First-principles data

compound & space group & functional & result \\
\hline
CoPdZn₂ & #123 & r2SCAN & electronic density of states at the Fermi level N(E_F) 0.29 per eV per atom \\
Mn₂Pd₉Sb & #123 & r2SCAN & Sb 5p PDOS per atom integrated over occupied states 3.0; Sb 5p-band center vs. E_F (occupied states) -4.94 eV \\
Pd7AuP2 & I4/mmm & r2SCAN & V_zz(P) 0.22 ×10²¹ V/m²; P quadrupolar asymmetry parameter η_Q 0.00 \\
RbBeScS₃ & #63 & r2SCAN & conduction-band effective mass along a 0.49 mₑ; electron mass parallel to the c-axis 0.97 mₑ; electron effective mass along the b axis 5.3 mₑ \\
Y₂ReC₂ & #62 & r2SCAN & average net Bader charge per Y atom 1.73 e; average net Bader charge per Re atom 0.00 e; average net Bader charge per C atom -1.73 e \\
Rb₃KMg₂H₈ & #164 & r2SCAN & shortest Mg–H distance 1.80 Å; shortest K–H distance 2.57 Å; shortest Rb–H distance 2.65 Å \\
LaCoGa2 & Cmmm & r2SCAN & shortest Co–Ga distance 2.43 Å; shortest La–Ga distance 3.21 Å \\
C₈H₁₅ClN₂O & #2 & r²SCAN+rVV10 & conduction-band effective mass 6.30 mₑ \\